Calculated properties

1. Li3AlGa2O6 [Cm]: MACE-MPA-0 (machine-learned potential) average volume per atom 11.0 A^3/atom
2. antifluorite Mg2C: SCAN (remark: doubtful: it includes the strain energy of another functional's geometry) ΔH_f 0.12 eV atom⁻¹